| compound | system | method | remark | interatomic potential at 2.2 Å [eV] | interatomic potential at 2.4 Å [eV] |
|---|---|---|---|---|---|
| neutral As atom interacting with a neutral In atom in vacuum | lowest electronic state found, relative to the separate atoms | scalar-relativistic r2SCAN | not checked against measurements | -1.157 | -1.699 |